DFT results

* Li2AuGa (F-43m): Meep, on r2SCAN wire grid polarizer contrast ratio at 193 nm 10.6 dB, pass-axis transmittance of the wire grid at 193 nm 26 %
* Ti5In4Al (P4/mmm): DFT-r2SCAN current spin polarization P (majority minus minority) 0.00 %, minimum plasma energy ħω_p over all directions 1.60 eV, ωp (maximum over directions) 3.28 eV, ρ0λ 21.1 10⁻¹⁶ Ω m², ρ0λ along the optimal transport axis 15.3 10⁻¹⁶ Ω m², resistivity–mean free path product along the least favorable axis 84.9 10⁻¹⁶ Ω m²
* Hf2CoIn (P4/mmm): DFT-PBEsol (remark: the magnetic order is undecided) total magnetic moment per atom 0.20 μB per atom
* GaSiO3 (P-31m): DFT-r2SCAN r2SCAN-BTE κl ∥ a at 300 K 49.70 W/mK, lattice thermal cond. κ_latt ∥ b (T = 300 K, r2SCAN, Boltzmann eq.) 49.70 W/mK, c-axis κ_lat at 300 K from first-principles Boltzmann transport (r²SCAN) 30.01 W/mK, phonon mean free path at 50% cumulative lattice thermal conductivity at 300 K (BTE, r2SCAN) 295.7 nm, isotropic average of the lattice thermal conductivity tensor at 300 K without isotopic disorder (phonon Boltzmann equation, r2SCAN meta-GGA) 43.72 W/mK, r2SCAN BTE 4ph share of heat-carrying phonon scattering at T = 300 K 2.0 %
* ScV2O6 (Cm): Boltzmann equation in r2SCAN+U wave-like tunneling fraction of the lattice thermal conductivity at 300 K from the Boltzmann transport equation with r2SCAN+U 15.94 %, mode-averaged phonon linewidth normalized by frequency at 300 K in r2SCAN with a Hubbard U correction 4.2 %
* BaSi (Cmcm), spin-orbit: if heavy: DFT-r2SCAN 300 K resistivity of 8-nm-wide square nanowires from r2SCAN, corrected for spin-orbit interaction where applicable 59.0 micro-ohm cm
* FeIn3Ti2O10 (P21): r2SCAN+U with the gap of HSE06, with independent particles k_film(248 nm) 0.91, film RI at 248 nm 2.93
* Zr2CuSb3 (P21/m): r2SCAN+rVV10, from the optical spectrum intraband plasma frequency 2.24 eV
* EuBr2 (Fm-3m): DFT-HSE06 calculated lowest direct bandgap 3.58 eV, calculated energy gap including spin-orbit interaction 3.30 eV
* SmRh3C (Pm-3m), (110) facet: DFT-r2SCAN workfunction 3.67 eV
* MnCo5Al4 (P4/mmm), (110) facet: DFT-r2SCAN workfunction 4.92 eV
* Fe2Ga3Si (Fd-3m): DFT-r2SCAN mass density 7.35 g/cc, formation energy with respect to competing phases 150 meV per atom, cohesive energy Ec 3.76 eV per atom, density of states at the Fermi level 0.49 per eV per atom
* MoO(PO4) (P4/n): r2SCAN+rVV10 total magnetic moment per atom 0.00 μB per atom
* Pb3Cu6ZnFe2S12 (I-4): Boltzmann equation in r2SCAN mean relative phonon linewidth at 300 K (BTE, r2SCAN) 3.12 %
* perovskite HoGaO3: DFT-r2SCAN (remark: 4f moments left out) total magnetic moment per atom 0.00 μB per atom
* CuPt-ordered Ga0.5Al0.5As: Boltzmann equation in the hybrid HSE06 off-diagonal share of the lattice thermal conductivity at 300 K in an HSE06 BTE calculation 0.18 %, HSE06 Boltzmann-transport lattice thermal conductivity anisotropy (highest/lowest direction) at 300 K 1.18, smallest principal value of the HSE06 BTE lattice thermal conductivity tensor at 300 K 39.24 W/mK, mean relative phonon linewidth at 300 K (BTE, HSE06) 0.32 %, κl,avg (HSE06, T = 300 K) 44.04 W/mK [expt.: Ga0.5Al0.5As (alloy, F-43m): thermal conductivity 11 W/(m K) (alloy)]
* CoIn4 (P4/mmm): r2SCAN+rVV10, from the Fermi surface average plasma frequency ωp 5.04 eV
* CdMn2O4 (Fddd): r2SCAN+U μ0M 0.00 T, energy change from FM to the most stable non-FM ordering -36.2 meV per magnetic atom
* ordered Mg0.5Hg0.5S (P-4m2): r2SCAN+rVV10 r2SCAN-BTE κl ∥ a at 300 K 2.77 W/mK, lattice thermal cond. κ_latt ∥ b (T = 300 K, r2SCAN, Boltzmann eq.) 2.77 W/mK, c-axis κ_lat at 300 K from first-principles Boltzmann transport (r²SCAN) 1.18 W/mK, phonon mean free path at 50% cumulative lattice thermal conductivity at 300 K (BTE, r2SCAN) 8.2 nm, isotropic average of the lattice thermal conductivity tensor at 300 K without isotopic disorder (phonon Boltzmann equation, r2SCAN meta-GGA) 2.27 W/mK, r2SCAN BTE 4ph share of heat-carrying phonon scattering at T = 300 K 33.1 %
* Bi2MgO5 (Pbca): DFT-r2SCAN total magnetic moment per atom 0.00 μB per atom
* In4Sn3O12 (P-1): DFT-HSE06 formation energy per atom -1.61 eV per atom
* Cu2BeSiTe4 (I-42m): HSE06+D3 mean atomic volume 23.9 Å^3/atom
* Cr3(P2O7)2 (P-1): r2SCAN+U mass density 3.54 g/cc, formation energy with respect to competing phases 6 meV per atom
* Cu2GeTeSe2 (Imm2): DFT-r2SCAN shear modulus 29 GPa, Young's modulus of elasticity 75 GPa
* YMoO3 (Pnma): Boltzmann equation in the hybrid HSE06 off-diagonal share of the lattice thermal conductivity at 300 K in an HSE06 BTE calculation 22.51 %, mean fractional phonon linewidth ⟨Γ/ω⟩ at T = 300 K from HSE06 4.4 %
* CsNiCrF6 (Imma): DFT-HSE06 cutoff MFP giving half of the total lattice thermal conductivity at 300 K by the BTE with the HSE06 hybrid functional 2.0 nm, relative weight of the four-phonon channel in the scattering of phonons that carry heat, from HSE06-based Boltzmann transport at 300 K 21.1 %
* Nb4CoGe (P4/mcc): anisotropic Eliashberg theory in r2SCAN r2SCAN superconducting critical temperature from the anisotropic Eliashberg equations with any spin–orbit coupling (SOC) correction applied 3.8 K
* CuMnO2 (C2/m): Boltzmann equation in r2SCAN+U wave-like tunneling fraction of the lattice thermal conductivity at 300 K from the Boltzmann transport equation with r2SCAN+U 1.00 %, mean phonon Γ/ω at 300 K (r2SCAN+U BTE) 1.90 %
* LiTi3O6 (C2/c): DFT-r2SCAN mean atomic volume 10.6 Å^3/atom
* Sr3MnTi2O9 (P-3m1): Meep, on r2SCAN+U with the gap of HSE06 wire grid polarizer contrast ratio at 248 nm 29.6 dB, pass-axis transmittance of the wire grid at 248 nm 45 %
* Sr2LuRuO6 (P21/c): DFT-r2SCAN min ω_opt(Γ) 85 1/cm
* chalcopyrite CuGaS2: HSE06, on the structure from r2SCAN ε∞ (HSE06) 6.45 [expt.: electronic permittivity 6.15 (chalcopyrite)]